Simulation summary

r2SCAN meta-GGA gives Mn2TaAl in No. 123 an interband contribution to ε_2 at 3 eV of 15 and an interband contribution to ε_2 at 5 eV of 11.
r2SCAN meta-GGA predicts that Nb3CrMn2 in No. 123 has an interband contribution to ε_2 at 3 eV of 28 and an interband contribution to ε_2 at 5 eV of 18.
r2SCAN meta-GGA predicts that Li2Pt in No. 191 has an interband contribution to ε_2 at 3 eV of 13 and an interband contribution to ε_2 at 5 eV of 3.5.
r2SCAN meta-GGA gives MgIr2Al in No. 123 an interband contribution to ε_2 at 3 eV of 11 and an interband contribution to ε_2 at 5 eV of 6.3.